| Crystal | Case | Theory | Mean NN distance [Å] | Height difference between the highest and lowest nuclei in the film [Å] | Separation of the closest pair of atoms [Å] |
|---|---|---|---|---|---|
| corundum-type Rh2O3 | (0001) slab, 6.9 Å film | PBEsol | 1.962 | 5.643 | 1.909 |